Calculated properties

According to r2SCAN on r2SCAN+rVV10 geometries, a surface Ni atom (bonded to H and 4 Si; 0.2 Å above the adsorbate-free surface's top heavy atom) beside intact adsorbed SiHMe3 on pristine (010) facet of Pnma NiSi (smallest lattice constant b) (adsorption density 0.89 nm⁻²) (remark: the thin slab distorts; the surface is metastable, as it has a lower form) has a Bader charge of Ni (ground state) of -0.40 e and a Bader charge of Ni (with the core hole, counting its charge) of -0.02 e.
At the RPBE on r2SCAN+rVV10 geometries level, Re (single atom) / free-standing pristine 1L 1H-WS2 (remark: the same calculation in r2SCAN+rVV10 missed its lab check; a second code binds it more weakly; a lower state that displaces an atom of the sheet isn't counted) shows a binding energy (at its deepest site, against the free atom, positive if bound) of 0.54 eV.
At the harmonic transition-state theory on rev-vdW-DF2 level, SiF2I2* → SiF2I* + I* on the Si-terminated CoSi2(111) surface (remark: this method missed its lab check on barriers) shows a log10 of the forward rate constant in s⁻¹ (200 °C) of 8.5, a log10 of the forward rate constant in s⁻¹ (300 °C) of 9.2, a log10 of the forward rate constant in s⁻¹ (400 °C) of 9.7, a log10 of the backward rate constant in s⁻¹ (300 °C, per site at unit coverages) of -2.9 and a log10 of the reaction probability per collision from the gas (300 °C) of -4.1.
According to HSE06 on r2SCAN geometries, an O atom (bonded to 4 Ga; 3.91 Å from the defect) at interstitial H (charge -1; as H on metal; nearest metals In at 1.9 Å, In at 2.0 Å, Zn at 2.8 Å, In at 2.9 Å and Ga at 3.2 Å) in amorphous phase of In-Ga-Zn-O with 1:4:1 cation stoichiometry (remark: such values missed their lab check; a learned potential made the glass; usually not the lowest form at this charge) has a quadrupole coupling C_Q of ¹⁷O of 4.26 MHz.
According to r2SCAN, a Zn atom (bonded to 4 O; 3.49 Å from the defect) at an O vacancy holding one H (charge -1; as H on metal; the missing O was bonded to 1 In and 3 Zn; nearest metals Zn at 1.8 Å, Zn at 2.2 Å, In at 2.3 Å, Zn at 2.5 Å and Zn at 3.1 Å) in amorphous In-Zn-O with In:Zn = 1:5 (remark: not checked against measurements; a learned potential made the glass; it may ionize in a larger cell; metals trap two of the electrons, and in HSE06 such forms are almost never as stable as charge +1; without the cell's charged background, about 0.2 eV higher per unit of positive charge; with the core hole its sign may differ) has an initial-state Zn 1s binding-energy shift (relative to its element's mean in the defect-free film) of 0.19 eV and an initial-state Zn 1s binding-energy shift (relative to the same atom without the defect) of -0.10 eV.
At the r2SCAN+rVV10 level, the reaction O-[C3H9Si]* + WCl5 → O-WCl4* + [C3H9Si]Cl at a full inhibitor layer of (dimethylamino)trimethylsilane (bound by SiMe3(NMe2) + H* → SiC3H9* + C2H7N; 2.7 per nm²) on amorphous Al2O3 with 7.2×10¹⁴ OH/cm² (1.11 nm² supercell) (remark: not checked against measurements; one patch of a glass that a learned potential made; the slab has a lower form) shows a transition-state energy (relative to the separated reactants) of 0.60 eV, an activation barrier (from the adsorbed state) of 1.28 eV, a reaction energy (from the separated reactants to the adsorbed products) of -1.02 eV and a reaction energy (from the separated reactants to the separated products) of -0.74 eV.
At the B3LYP-D4/C-PCM with 12 explicit outer waters level, [ReO4]⁻ in aqueous solution (singlet tetrahedral complex) shows a mean bond length from Re to oxo of 1.738 Å, a mean number of hydrogen bonds donated to the outer waters of 0.0 and a mean number of hydrogen bonds accepted from the outer waters of 4.7.
According to r2SCAN on HSE06 geometries, a nitrogen-on-oxygen substitution (N_O) in magnesium oxide in #225 (charge 0, spin 1/2, about D3d symmetry, nucleus: O with 6 Mg at 2.10 Å, 5.94 Å from the atom with the most spin, mean of 6 alike) has a quadrupole coupling eQVzz/h of ¹⁷O of -0.06 MHz and a net spin on the atom (in its Voronoi cell) of 0.002 electrons.